| compound | space group | theory | result |
|---|---|---|---|
| W2MoSi6 | #69 | PBEsol | D(E) averaged from about 0.4 eV below to about 0.4 eV above EF 0.132 states/eV per atom |
| Mo2WC3 | #155 | PBE | D(E) averaged from about 0.4 eV below to about 0.4 eV above EF 0.205 states/eV per atom; directionally averaged bare plasma frequency 3.503 eV; free-carrier plasma energy in the ab plane 3.864 eV; Drude plasma frequency for light polarized along c 2.636 eV; directionally averaged resistivity–mean free path product 21.76 10⁻¹⁶ Ω m²; basal-plane resistivity scaling figure of merit (ρ0λ) 18.08 10⁻¹⁶ Ω m² |